DFT results

ωB97X-D3(BJ) predicts that the reaction of IrH(PF3)4 with HCl to form IrCl(PF3)4 and H2 in the gas phase has a distance between the Ir and H atoms of the reacting bond in the first reactant of 1.63 Å, a first-reactant Mayer bond order for the Ir–H bond that undergoes reaction of 0.72, a Hirshfeld stockholder charge of the first reactant's iridium atom of -0.23 e, a R_H–Cl (reacting bond in reactant 2) of 1.28 Å and a MBO of the reacting H–Cl bond in reactant 2 of 0.99.